At the DFT (PBEsol) level, the antiphase boundary on (0 0 1) with displacement vector 1/2[1 -1 0] in L12 Al3Lu (remark: not checked against measurements) shows an E_APB of 0.397 J/m^2. According to r2SCAN meta-GGA, the antiphase boundary on (1 1 0) with displacement vector 1/2[1 -1 0] in L12 Al3Li (remark: not checked against measurements) has an E_APB of 0.140 J/m^2. At the DFT (PBEsol) level, the Al-rich 1/2[1 -1 1](1 0 0) APB in CsCl-type RhAl (remark: not checked against measurements) shows an anti-phase boundary energy with μ_Al set to that of elemental aluminum of 0.356 J/m^2. According to DFT (PBEsol), the Al-rich antiphase boundary on (1 1 1) with displacement vector 1/2[1 0 0] in fluorite AuAl2 (remark: not checked against measurements) has an anti-phase boundary energy with μ_Al set to that of elemental aluminum of 0.773 J/m^2.